| crystal | theory | remark | result |
|---|---|---|---|
| film of monoclinic NdSe2(100) on cubic PbS(100) | r2SCAN+rVV10 | - | work of separation W_sep 0.868 J/m2; shortest interatomic distance across the interface 2.82 angstrom; interface dipole potential 1.19 eV |
| film of TiSi2(010) [Cmcm] on rhombohedral GaF3(01-12) | r2SCAN+rVV10 | this method failed a lab check: work of separation | work of separation W_sep 1.28 J/m2 |
| film of bcc Mo(110) on γ′-Cu3Al(100) | r2SCAN+rVV10 | - | work of separation W_sep 3.99 J/m2; shortest interatomic distance across the interface 2.50 angstrom; work function of the film minus that of the substrate -0.208 eV |
| I4mm Pb2ZrTiO6(110) [perovskite (100)] on P-3m1 BaMg2Bi2(0001) | r2SCAN+rVV10 | - | work of separation W_sep 1.30 J/m2; shortest interatomic distance across the interface 2.02 angstrom; interface dipole potential -0.955 eV |
| Pm-3m LaZn(110) on Fm-3m SrO(100), fit 2 | r2SCAN+rVV10 | this method failed a lab check: work of separation | work of separation W_sep 0.888 J/m2 |
| Fm-3m CaS(100) on I4/mmm Ca2ZnN2(001) | r2SCAN+rVV10 | - | work of separation W_sep 0.514 J/m2; shortest interatomic distance across the interface 2.46 angstrom; interface dipole potential 0.603 eV |
| film of hexagonal BeO(10-10) on rhombohedral RbTmS2(10-14) | r2SCAN+rVV10 | - | work of separation W_sep 1.10 J/m2; shortest interatomic distance across the interface 2.27 angstrom; interface dipole potential 0.946 eV |
| film of cubic In2O3(100) on HfO2(001) [Pbca] | r2SCAN+rVV10 | - | work of separation W_sep 1.76 J/m2; shortest interatomic distance across the interface 2.04 angstrom; interface dipole potential -0.268 eV |
| film of cubic NaCl(100) on cubic AlAs(100) | r2SCAN+rVV10 | - | work of separation W_sep 0.474 J/m2; shortest interatomic distance across the interface 2.82 angstrom; interface dipole potential -2.38 eV |
| Fm-3m SrO(100) on R-3m MgCN2(01-12) | r2SCAN+rVV10 | - | work of separation W_sep 0.490 J/m2; shortest interatomic distance across the interface 2.00 angstrom; interface dipole potential -0.645 eV |
| film of cubic PbSe(100) on tetragonal RbN3(001) | r2SCAN+rVV10 | - | work of separation W_sep 0.350 J/m2; shortest interatomic distance across the interface 2.86 angstrom; interface dipole potential 0.275 eV |
| film of tetragonal InGaAs2(100) [zincblende (110)] on monoclinic Ba2ZnO3(010) | r2SCAN+rVV10 | - | work of separation W_sep 0.545 J/m2; shortest interatomic distance across the interface 2.08 angstrom; interface dipole potential 2.16 eV |
| film of zinc-blende ZnTe(100) on chalcopyrite CuInTe2(001), lattice match 2 | r2SCAN+rVV10 | - | work of separation W_sep 1.60 J/m2; shortest interatomic distance across the interface 2.57 angstrom; interface dipole potential 0.0660 eV |
| film of rock-salt MgO(100) on scheelite-type HfGeO4(001) | r2SCAN+rVV10 | - | work of separation W_sep 0.936 J/m2; shortest interatomic distance across the interface 1.92 angstrom; interface dipole potential -1.50 eV |
| film of cubic ScSb(100) on rock-salt MgO(100) | r2SCAN+rVV10 | this method failed a lab check: work of separation | work of separation W_sep 0.738 J/m2 |
| film of cubic NaBr(100) on rhombohedral RbHoSe2(0001), lattice match 2 | r2SCAN+rVV10 | - | work of separation W_sep 0.127 J/m2; shortest interatomic distance across the interface 3.41 angstrom; interface dipole potential 0.352 eV |